chalcopyrite BeSnAs2, (110) surface plane | the study of adsorption in HSE06+D4 (starting from r²SCAN+rVV10's structures) | C* adsorption energy ΔE_ads (hybrid DFT, HSE06+D4) 3.84 eV
chalcopyrite magnesium silicon arsenide, (110) surface plane | the study of adsorption in HSE06+D4 (starting from r²SCAN+rVV10's structures) | C* adsorption energy ΔE_ads (hybrid DFT, HSE06+D4) 3.27 eV